DFT results

With GGA-PBEsol, we obtain for a neutral vacancy on the Al sublattice (V(Al)) (next to 6 Al, 1 Cd and 3 Cu) in Cu-Cd-Al compound Cu₃CdAl₈ in #65 (24-atom cell, from the pure elements) a formation energy of 0.83 eV. With AM05, we obtain for a neutral vacancy on the Al sublattice (V(Al)) (site 2 of 4) in cadmium zinc aluminum oxide (CdZnAl₄O₈) in #8 (28-atom cell, from the pure elements) (remark: doubtful: it includes the strain energy of another functional's geometry) a formation energy of 10.60 eV.